First-principles data

## rhombohedral BiScTe3 in R3m, sheet, 1 layer
mTASK results
remark: doubtful
CBM depth below vacuum: 4.36 eV

## β-UCdO4 (010) surface, 3.5 Å film
HSE results
CBM depth below vacuum: 3.76 eV

## hexagonal NpCl3 (neptunium trichloride) in P63/m, (0001)-oriented surface, 6.3 Å film
HSE results
CBM depth below vacuum: 2.63 eV

## hexagonal NaBC (11-20) surface in P63/mmc, 4.2 Å film
GGA-PBEsol results
CBM depth below vacuum: 2.69 eV

## LaBr3 (lanthanum bromide), (0001) film, about 11 Å thick
GGA-PBEsol results
CBM depth below vacuum: 3.42 eV

## trigonal Ni2SeS3 in P-3m1, sheet, 1 layer
r²SCAN results
CBM depth below vacuum: 5.25 eV

## W2SnS4Se2 in Cm, sheet, 1 layer
r²SCAN+D3(BJ) results
remark: doubtful
CBM depth below vacuum: 5.13 eV

## monoclinic In5Cl3I2 (010) surface in C2/m, 7.2 Å film
EV93 results
remark: doubtful: the cell's symmetry or starting geometry may have kept it from a lower structure
CBM depth below vacuum: 3.17 eV

## orthorhombic Zn2CdS3 (110) surface in Cmc21, 5.8 Å film
GGA-PBEsol results
CBM depth below vacuum: 3.70 eV

## CaPb2O2Cl2, point defect V_{Cl}⁰ in a sheet, 35-atom cell
r²SCAN results
remark: doubtful
CBM depth below vacuum: 3.08 eV

## tetragonal Sr2MnO3F (100) surface in P4/nmm, 3.8 Å film
GGA-PBEsol results
remark: not the ground state
CBM depth below vacuum: 3.29 eV

## Mg2ZnN2 in I4/mmm, (110) surface, 13.3 Å film
r²SCAN+D3(BJ)-ATM results
CBM depth below vacuum: 3.30 eV